amorphous Al–Ti–Te–O (27.3 at.% Al, 5.7 at.% Ti, 4.9 at.% Te and 62.1 at.% O) | r2SCAN+rVV10 (remark: a learned potential made the glass; this method failed its lab check; its conductivities tend to be low) | thermal conductivity at 300 K from Allen-Feldman theory: 1.14 W m-1 K-1 | thermal diffusivity κ/(ρc) at 300 K: 0.479 mm²/s
amorphous La–Sc–O–N (40.1 at.% La, 2.1 at.% Sc, 46.8 at.% O and 11 at.% N) | r2SCAN+rVV10 (remark: a learned potential made the glass; this method failed its lab check; its conductivities tend to be low) | thermal conductivity at 300 K from Allen-Feldman theory: 0.691 W m-1 K-1 | thermal diffusivity κ/(ρc) at 300 K: 0.352 mm²/s
amorphous Zr29.9Ta3O67.2 | r2SCAN+rVV10 (remark: a learned potential made the glass; this method failed its lab check; its conductivities tend to be low) | thermal conductivity at 300 K from Allen-Feldman theory: 1.05 W m-1 K-1 | thermal diffusivity κ/(ρc) at 300 K: 0.411 mm²/s
amorphous GeSbS (atomic ratio Ge:Sb:S = 44:20:36) | r2SCAN+rVV10 (remark: a learned potential made the glass; this method failed its lab check; its conductivities tend to be low) | thermal conductivity at 300 K from Allen-Feldman theory: 0.210 W m-1 K-1 | thermal diffusivity κ/(ρc) at 300 K: 0.139 mm²/s
amorphous Sb11Te59Se30 | r2SCAN+rVV10 (remark: a learned potential made the glass; this method failed its lab check; its conductivities tend to be low) | thermal conductivity at 300 K from Allen-Feldman theory: 0.148 W m-1 K-1 | thermal diffusivity κ/(ρc) at 300 K: 0.124 mm²/s
amorphous Si63N37 at 2.482 g/cm³ | r2SCAN+rVV10 (remark: a learned potential made the glass; this method failed its lab check; its conductivities tend to be low) | thermal conductivity at 300 K from Allen-Feldman theory: 0.892 W m-1 K-1 | thermal diffusivity κ/(ρc) at 300 K: 0.502 mm²/s
amorphous Hf–La–Al–Ta–O (13.4 at.% Hf, 11.3 at.% La, 9.1 at.% Al, 2.5 at.% Ta and 63.7 at.% O) | r2SCAN+rVV10 (remark: a learned potential made the glass; this method failed its lab check; its conductivities tend to be low) | thermal conductivity at 300 K from Allen-Feldman theory: 0.744 W m-1 K-1 | thermal diffusivity κ/(ρc) at 300 K: 0.322 mm²/s
amorphous Ge23As9Se68 | r2SCAN+rVV10 (remark: a learned potential made the glass; this method failed its lab check; its conductivities tend to be low) | thermal conductivity at 300 K from Allen-Feldman theory: 0.143 W m-1 K-1 | thermal diffusivity κ/(ρc) at 300 K: 0.113 mm²/s
amorphous In–Hf–Sn–W–O (16.6 at.% In, 9.5 at.% Hf, 6.7 at.% Sn, 2.5 at.% W and 64.7 at.% O) | r2SCAN+rVV10 (remark: a learned potential made the glass; this method failed its lab check; its conductivities tend to be low) | thermal conductivity at 300 K from Allen-Feldman theory: 0.761 W m-1 K-1 | thermal diffusivity κ/(ρc) at 300 K: 0.312 mm²/s
amorphous Sn78In17Si5 oxide | r2SCAN+rVV10 (remark: a learned potential made the glass; this method failed its lab check; its conductivities tend to be low) | thermal conductivity at 300 K from Allen-Feldman theory: 0.774 W m-1 K-1 | thermal diffusivity κ/(ρc) at 300 K: 0.320 mm²/s
amorphous Pb42Ge25Bi21Nb12 oxide | r2SCAN+rVV10 (remark: a learned potential made the glass; this method failed its lab check; its conductivities tend to be low) | thermal conductivity at 300 K from Allen-Feldman theory: 0.412 W m-1 K-1 | thermal diffusivity κ/(ρc) at 300 K: 0.212 mm²/s
amorphous Sb30Si15Se55 | r2SCAN+rVV10 (remark: a learned potential made the glass; this method failed its lab check; its conductivities tend to be low) | thermal conductivity at 300 K from Allen-Feldman theory: 0.139 W m-1 K-1 | thermal diffusivity κ/(ρc) at 300 K: 0.111 mm²/s
amorphous Ti–Al–O (21.7 at.% Ti, 13.9 at.% Al and 64.3 at.% O) | r2SCAN+rVV10 (remark: a learned potential made the glass; this method failed its lab check; its conductivities tend to be low) | thermal conductivity at 300 K from Allen-Feldman theory: 1.37 W m-1 K-1 | thermal diffusivity κ/(ρc) at 300 K: 0.516 mm²/s
amorphous Al–Hf–O–N (19.2 at.% Al, 19.2 at.% Hf, 50.5 at.% O and 11.1 at.% N) | r2SCAN+rVV10 (remark: a learned potential made the glass; this method failed its lab check; its conductivities tend to be low) | thermal conductivity at 300 K from Allen-Feldman theory: 0.838 W m-1 K-1 | thermal diffusivity κ/(ρc) at 300 K: 0.342 mm²/s
amorphous SiC:H (67 at.% Si, 13 at.% C and 20 at.% H, mass density 2.402 g cm⁻³) | r2SCAN+rVV10 (remark: a learned potential made the glass; the alloy has partly unmixed; this method failed its lab check; its conductivities tend to be low) | thermal conductivity at 300 K from Allen-Feldman theory: 0.648 W m-1 K-1 | thermal diffusivity κ/(ρc) at 300 K: 0.342 mm²/s
amorphous SiSbTeSe (atomic ratio Si:Sb:Te:Se = 20:28:30:22) | r2SCAN+rVV10 (remark: a learned potential made the glass; this method failed its lab check; its conductivities tend to be low) | thermal conductivity at 300 K from Allen-Feldman theory: 0.122 W m-1 K-1 | thermal diffusivity κ/(ρc) at 300 K: 0.105 mm²/s